Simulation summary

Q: What does PBEsol give for Ba4Si2SeS7 in P1?
A: The energy of mixing from Ba2SiSe4 and Ba2SiS4 in the P21/m structure is 6.960 meV/atom.